Formula	Space group	System	Theory	Remark	Mean atomic volume [Å³ per atom]
ordered Ge0.375Si0.625	Cm	P = 8 GPa	GFN1-xTB (tight binding)	-	21.1
CoPd3Ni2Si3	I-4m2	P = 3 GPa	PET-OMat-S (machine-learned potential)	-	14.3
RbFePBr	Cc	ε_[001] = +3%, uniaxial	GGA-PBE	doubtful	29.6
Li4Au3Cu3Ge2	Cm	(010)-plane biaxial strain: +1.2%	GGA-PBE	-	17.0
ordered In0.5Ga0.5P	P3m1	-	PBE+D3(BJ)	-	23.1
Zr5C2N3	R-3m	-0.75% biaxial strain in the (0001) plane	PET-MAD-S 1.6 (machine-learned potential)	-	12.4
TlSbPBr	R3m	(0001)-plane biaxial strain: +0.8%	GGA-PBEsol	-	27.6
ordered PbS0.5Te0.5	R-3m	-	GGA-PBEsol	-	29.3